Simulation summary

Crystal	Symmetry	Functional	Result
IrRhTiMg	F-43m	r2SCAN	R(450 nm) 49 %; R(550 nm) 50 %; R(633 nm) 50 %; R(650 nm) 50 %
Mo5Nb2Ti5	C2/m	r2SCAN	product of resistivity and electron mean free path along the least favourable axis 17.3 ×10⁻¹⁶ Ω m²
La6MgNi2	Immm	r2SCAN	average volume per atom 30.0 Å³ per atom
CuAg2Zn3	C2/m	r2SCAN	mean net atomic charge of Cu from Bader analysis -0.07 e; mean net atomic charge of Ag from Bader analysis -0.20 e; mean net atomic charge of Zn from Bader analysis 0.16 e
MgCeS3	P2_1/m	r2SCAN	hole effective mass at 10° from [10−1] 0.25 m₀; mh* (∥ b) 0.51 m₀; hole effective mass at 12° from [101] 0.78 m₀
Zr2NiN	Cmcm	r2SCAN	average volume per atom 14.5 Å³ per atom
MnZn2Te3	Cc	r2SCAN+rVV10	slope of Eg versus pressure -35.8 meV/GPa; calculated dE_g/d ln V 1.74 eV; slope of ln(magnetic moment) vs. ln(volume) 0.15; bulk modulus 48.6 GPa
zinc metavanadate (ZnV2O6)	P-1	r2SCAN	mean net atomic charge of Zn from Bader analysis 1.47 e; mean net atomic charge of V from Bader analysis 2.31 e; mean net atomic charge of O from Bader analysis -1.01 e
BiCuHf	Pmma	r2SCAN+rVV10	first-neighbor distance r(Cu–Cu) 2.44 angstrom; nearest-neighbour bond length d(Hf–Cu) 2.71 angstrom; nearest-neighbour bond length d(Cu–Bi) 2.72 angstrom
IrCsTe2	R3m	r2SCAN+rVV10	ab-plane hole mass 0.87 m₀; hole eff. mass (c direction) 4.0 m₀
TiCoBi2O6	P2_1/c	r2SCAN+U	hole eff. mass (5° from bc-plane normal) 1.2 m₀; mh* (∥ b) 2.3 m₀; hole effective mass mh* at 5° from [001] 3.0 m₀
K2CeDySe4	P2/m	r2SCAN+rVV10	Ce local moment (Dy 4f moments not included) 1.01 μB
Au6PdTi	C2/m	r2SCAN	bulk modulus 159 GPa
GaZn2RuSr	P4/mmm	r2SCAN	absorption cross section per unit volume of a small sphere in water from 400 to 700 nm 13 μm²/μm³; absorption cross section per unit volume of a small sphere in water from 700 to 1350 nm 15 μm²/μm³
RbLi3S2	C2/m	r2SCAN	mean Rb Bader volume 29.5 Å^3; mean Li Bader volume 3.7 Å^3; mean S Bader volume 41.7 Å^3
ZnCo2V	P4/mmm	r2SCAN	D(EF) 0.61 per eV per atom
NbZrSc2N4	P2/m	r2SCAN	elastic modulus c44 181 GPa; elastic modulus c55 184 GPa; elastic modulus c66 170 GPa; elastic modulus c15 -25.3 GPa; elastic modulus c25 27.7 GPa; elastic modulus c35 -0.2 GPa
Al3Ga4InLa2	P-4m2	r2SCAN	imaginary part of the interband dielectric function at 3 eV 20; imaginary part of the interband dielectric function at 5 eV 6.3
CuGdSrTeSe2	Cmcm	HSE06	calculated smallest valence-to-conduction band separation at the same k-point 1.67 eV; calculated fundamental gap including spin–orbit effects 1.48 eV
FrAmS2O8	P-1	r2SCAN	density-of-states mass of conduction electrons 18 m₀; Nc at 300 K 1.8e+21 per cm³; gap to the next-higher conduction band in the same spin channel 3.39 eV; energy distance to the bottom of the conduction band of opposite spin 2.56 eV; effective mass of holes 9.8 m₀; hole density-of-states effective mass 5.7 m₀
UBa2Li2N4	C2/m	r2SCAN	hull distance 32 meV per atom; atomisation energy per atom 4.57 eV atom⁻¹; ρ 7.28 g/cc; formation enthalpy with spin-orbit coupling -1.054 eV atom⁻¹
InEuCsTe3	Cmcm	r2SCAN+rVV10	average volume per atom 40.0 Å³ per atom
Sc3Te2S2	C2/m	r2SCAN	bulk modulus 60 GPa
NpRhAgO6	P-31c	r2SCAN	net magnetization 0.00 μ_B/atom
Co3MnY2	P6_3/mmc	r2SCAN	4d orbital population per Y atom (occupied states) 2.4; centroid of the occupied Y 4d PDOS (EF = 0) -2.20 eV; 3d orbital population per Mn atom (occupied states) 5.7; centroid of the occupied Mn 3d PDOS (EF = 0) -2.57 eV; 3d orbital population per Co atom (occupied states) 7.8; centroid of the occupied Co 3d PDOS (EF = 0) -2.47 eV
RuBrCl2	Ama2	r2SCAN+rVV10	4d orbital population per Ru atom (occupied states) 6.7; centroid of the occupied Ru 4d PDOS (EF = 0) -2.54 eV; 4p orbital population per Br atom (occupied states) 5.1; centroid of the occupied Br 4p PDOS (EF = 0) -3.24 eV; 3p orbital population per Cl atom (occupied states) 5.3; centroid of the occupied Cl 3p PDOS (EF = 0) -3.83 eV
Mo2Rh5Ir	Amm2	r2SCAN	DOS at EF with SOC 0.78 per eV per atom
Cu4Pd8Ca	I4/mmm	r2SCAN	bare intraband plasma frequency ħω_p 3.80 eV; energy of the lowest plasmon mode 7.45 eV; plasmonic FOM (−Re ε/Im ε) at 633 nm 0.17; αs (opaque sample) 40 %; visible transmittance T_vis at a film thickness of 10 nm 25 %; spectral extent of optical hyperbolicity 0.00 eV
Y2RhGe2	C2/m	r2SCAN	mean net atomic charge of Y from Bader analysis 1.66 e; mean net atomic charge of Rh from Bader analysis -1.26 e; mean net atomic charge of Ge from Bader analysis -1.03 e
SrPd3P	P4/nmm	r2SCAN	absorption cross section per unit volume of a small sphere in water from 400 to 700 nm 19 μm²/μm³; absorption cross section per unit volume of a small sphere in water from 700 to 1350 nm 6.1 μm²/μm³
CdCu2SiSe3S	Cm	r2SCAN shifted to the HSE06 gap	589 nm refractive index along an indicatrix axis inclined at 8° to a 2.89; refractive index nb at 589 nm 2.94; refractive index at 589 nm nearly normal to the ab plane 3.00
C14H10Br2CoN2S2	P2/c	HSE06	calculated smallest valence-to-conduction band separation at the same k-point 3.90 eV